Calculated properties

formula  case  functional  remark  result
CsCl-type NiAl(110) with one adsorbed Si atom per cell  93 Å² surface cell  PBEsol + Boltzmann transport  the same calculation in r2SCAN missed its lab check on pure metals  complement of the specularity parameter, 1 - p (0 for specular scattering) 0.535; excess resistivity × film thickness per surface, thick-film limit, mean over current directions 7.36 μΩ cm nm; Δρ·d per surface, thick-film limit, I ∥ [001] 5.42 μΩ cm nm; Δρ·d per surface, thick-film limit, I ∥ [1-10] 9.30 μΩ cm nm; defect cross-section for diffuse scattering 31.8 Å²; defect contribution to resistivity times film thickness, relative to the clean surface and normalized to 1 defect/nm² 4.37 μΩ cm nm
fcc Ir(100) with one adsorbed N atom per cell  118 Å² surface cell  PBEsol + Boltzmann transport  the same calculation in r2SCAN missed its lab check  complement of the specularity parameter, 1 - p (0 for specular scattering) 0.440; surface-scattering contribution to the resistivity–thickness product per surface, thick-film limit 3.23 μΩ cm nm; defect cross-section for diffuse scattering 21.0 Å²; defect contribution to resistivity times film thickness, relative to the clean surface and normalized to 1 defect/nm² 1.54 μΩ cm nm
fcc Al(100) with 15.7 O atoms per nm², deposited at random and annealed  mean of 2 samples, 128 Å² surface cell  r²SCAN + Boltzmann transport  this method missed its lab check  complement of the specularity parameter, 1 - p (0 for specular scattering) 0.622; surface-scattering contribution to the resistivity–thickness product per surface, thick-film limit 7.03 μΩ cm nm
hexagonal close-packed ruthenium (11-20) with 7.5 × 10¹⁸ hydrogen atoms per m², deposited randomly and annealed  mean of 2 samples, 80 Å² surface cell  r²SCAN + Boltzmann transport  this method missed its lab check  complement of the specularity parameter, 1 - p (0 for specular scattering) 0.739; excess resistivity × film thickness per surface, thick-film limit, mean over current directions 5.69 μΩ cm nm; Δρ·d per surface, thick-film limit, I ∥ [0001] 3.04 μΩ cm nm; Δρ·d per surface, thick-film limit, I ∥ [1-100] 8.34 μΩ cm nm